Calculated properties

r2SCAN predicts that dissolved Hf in ZrN (Fm-3m) (rich limits set by the pure elements or spontaneous vacancies, ignoring other compounds) (remark: this method missed its lab check) has an equilibrium activation energy for diffusion by the Zr vacancy mechanism, relative to its most stable site (Zr-rich limit) of 6.69 eV and an equilibrium activation energy for diffusion by the Zr vacancy mechanism, relative to its most stable site (N-rich limit) of 4.47 eV.
optB86b-vdW on r2SCAN geometries predicts that Mn impurity in zirconium disilicide (Cmcm, #63) (chemical potentials bounded by the elemental phases or spontaneous vacancy formation, competing compounds not considered) (remark: the same calculation in r2SCAN missed its lab check) has an equilibrium activation energy for diffusion by the Zr vacancy mechanism, relative to its most stable site (Zr-rich limit) of 10.54 eV and an equilibrium activation energy for diffusion by the Zr vacancy mechanism, relative to its most stable site (Si-rich limit) of 6.52 eV.